First-principles data

Calculations on a disordered solid solution of CuAl0.75In0.25Se2 (I-42d) with DFT-HSE06 yield a computed band gap of 1.77 eV.
Calculations on F_{S} in PtS2 (R-3m) with r²SCAN+rVV10 with HSE06 band edges yield an emission width at 300 K (hole capture at charge 0) of 0.29 eV.
With r²SCAN with HSE06 band edges, we obtain for Na_{Pb} in PbNaB5O9 (P21/c) (remark: further charges may be stable) a transition level above valence band (0/-1) of 2.07 eV and a transition level below conduction band (0/-1) of 3.88 eV.
Calculations on V_{Zn} in ZnCd2Se2S (Cmc21) with r²SCAN+rVV10 with HSE06 band edges (remark: further charges may be stable) yield a unpaired electrons (charge +2) of 0.00, a unpaired electrons (charge 0) of 0.00, a unpaired electrons (charge -1) of 1 and a unpaired electrons (charge -2) of 0.00.
Calculations on the (100) Ni5Ge surface (C2/m) (a half-occupied layer of NiGe termination above 2 Ni) with DFT-r2SCAN yield a tensile surface stress averaged over directions of 2.9 N/m.
With r²SCAN+rVV10 with HSE06 band edges, we obtain for V_{H} in C13H8AgF3N2O3S2 (P-1) (2i site at (0.47, 0.64, 0.51)) a zero phonon line (hole capture at charge -1) of 2.34 eV, a relaxation energy (hole capture at charge -1) of 0.75 eV, a mean phonon energy (hole capture at charge -1) of 63 meV, a classical barrier to nonradiative capture (hole capture at charge -1) of 0.85 eV, an emission peak if radiative (hole capture at charge -1) of 1.60 eV and an emission width at 300 K (hole capture at charge -1) of 0.56 eV.
Calculations on N on O's site in C12H6Li2O4 (P21/c) (site 4e at 0.08 0.04 0.69) with r²SCAN+rVV10 with HSE06 band edges yield a unpaired electrons (charge 0) of 1 and a unpaired electrons (charge -1) of 0.00.
Calculations on S_{O} in C2H5NaO6P2Zn (P21/c) (crystallographic site 4e, x/a = 0.43, y/b = 0.08, z/c = 0.14) with r²SCAN+rVV10 with HSE06 band edges yield an emission width at 300 K (electron capture at charge +1) of 0.72 eV.